First-principles data

formula & symmetry & functional & computed E_g^dir [eV] \\
\hline
tetragonal GeS2 & I-42d & LDA & 2.456 \\